First-principles data

Calculations on ScRuAl2O6 (R3) with DFT-PBE (remark: doubtful: the result may have an error that comes from the set-up or the analysis) yield a d_avg (Al site to first-shell neighbours) of 1.918 Å.
With DFT-PBEsol, we obtain for AlGa3N2Sb2 (Cm, monoclinic) a d_avg (Al site to first-shell neighbours) of 1.926 Å.